formula & system & method & remark & result \\
\hline
bilayer of WSiGeN4 (N-Ge-N-W-N-Si-N from the bottom) on MoSi2N4 with its upper layer shifted 5/12 of the cell's long diagonal from AbBcBbA AbBcBbA stacking & sites lettered from the bottom, anions in capitals, strained to a common lattice, AbBcBbA BcCaCcB is at 1/3 & r²SCAN+rVV10 & not checked against measurements & E$_{rel}$ vs. AbBcBbA BcCaCcB stacking 8.37 meV per unit cell; interlayer spacing d (between the facing atomic planes) 2.954 Å; out-of-plane potential difference (top minus bottom, in vacuum) 643.0 mV \\
bilayer of WSiGeN4 (N-Ge-N-W-N-Si-N from the bottom) on WSi2N4 in AbBcBbA CaAbAaC stacking & bottom-up stacking notation, uppercase anions, strained into a commensurate 1×1 cell & rev-vdW-DF2 & not checked against measurements & E$_{rel}$ vs. AbBcBbA BcCaCcB stacking 4.80 meV per unit cell; interlayer spacing d (between the facing atomic planes) 2.963 Å; out-of-plane potential difference (top minus bottom, in vacuum) 456.2 mV; wavenumber of the rigid-layer shear mode 13.6 1/cm; interlayer breathing frequency ω$_{LB}$ in the rigid-layer model 26.0 1/cm \\